- Ca2BaF6 [P-3m1, trigonal]: GGA-PBEsol CBM effective mass 0.52 m_e
- CdPbTeSO6 [Pm, monoclinic]: GGA-PBEsol CBM effective mass 1.03 m_e